First-principles data

When Hg vacancy in Cu2HgSiTe3S (space group Cm) (in the growth that favours it most) is calculated with r2SCAN+rVV10 with HSE06 band edges, the energy of defect formation with the Fermi level at the gap centre is 0.61 eV.
When a lithium interstitial defect (Li_i) in beta-aluminium trifluoride (optimal growth conditions for forming the defect) is calculated with r2SCAN with HSE06 band edges, the energy of defect formation with the Fermi level at the gap centre is -1.06 eV.